Simulation summary

Experiment gives IrAs3 (Im-3) a bulk modulus of 150 GPa (skutterudite). B3LYP predicts that skutterudite iridium triarsenide has a bulk modulus B0 of 128 GPa.